Calculated properties

[MGGAC] VP4, (001)-oriented slab, thickness: approx. 8 Å: mean density of states in a window of roughly ±0.2 eV centred on EF = 0.519 states/eV per atom
[PBEsol] SrMgC4 [C2/m]: conduction-band effective mass = 0.46 m₀
[r2SCAN] GdYSc2O6 [Pmn21]: direction-averaged hole mass mh (harmonic mean) = 1.034 m₀, GH = 88.97 GPa, isotropic Young's modulus in the Voigt–Reuss–Hill (VRH) scheme = 228.8 GPa, highest zone-center phonon frequency of the computed cell = 664.9 cm⁻¹, largest single-site spin moment (m_max) = 6.915 μ_B, ΔE_mix vs. Pnma GdScO3 and Pnma YScO3 = 0.399 meV/atom
[BEEF-vdW] Au7Cu2 [P-62m] (remark: doubtful): mean density of states in a window of roughly ±0.4 eV centred on EF = 0.319 states/eV per atom
[PBEsol] Mn3Co2, (001) film, about 9 Å thick ({11-21} on the underlying hexagonal axes), with Ni for the outermost Co (remark: doubtful): net spin moment = 0.70 μB per atom
[SevenNet-l3i5 (machine-learned potential)] La2AgAu [Pmn21]: volume per atom = 28.6 Å³/atom
[HSE06] ScPd2AgGa2 [P-3m1], neutral Pd-on-Ga antisite, 36-atom cell: mean density of states in a window of roughly ±0.4 eV centred on EF = 0.331 states/eV per atom
[r2SCAN] Sc3Zn2In [P4/mmm]: mean density of states in a window of roughly ±0.4 eV centred on EF = 0.655 states/eV per atom
[PBEsol] Co2AgAl4 [R-3m], (11-20) facet, 4.2 Å thick layer: mean density of states in a window of roughly ±0.2 eV centred on EF = 0.875 states/eV per atom, spin polarization near the Fermi level = -24.49 %, largest single-site spin moment (m_max) = 1.352 μ_B
[N12] In4Ga4As7Sb [Pm], neutral missing Ga atom (site 1 of 4), 32-atom cell, μi = μi(pure element) (remark: doubtful: it includes the strain energy of another functional's geometry): formation enthalpy = 2.39 eV
[HSE06] TaMnGe [P-62m], (10-10) surface, 22.2 Å film (remark: doubtful): electron work function = 4.20 eV
[HSE06+D3(BJ)] Zr2TaSe4STe [Cm]: volume per atom = 22.9 Å³/atom